| compound | space group | method | remark | largest atomic moment [μB] | magnetisation [T] | size of the spin polarisation at Fermi level [%] | lead of parallel spins over the best other order [meV per magnetic atom] |
|---|---|---|---|---|---|---|---|
| cubic Ta2V6Ru16ZnGe7 | No. 225 | DFT (r2SCAN) | the magnetic order is undecided | 1.05 | 0.00 | 0.00 | -2 |